First-principles data

[WC] tetragonal OsCrO₆ in P4/mbm, #127: density of states within about 0.4 eV of the Fermi energy = 0.429 states/eV per atom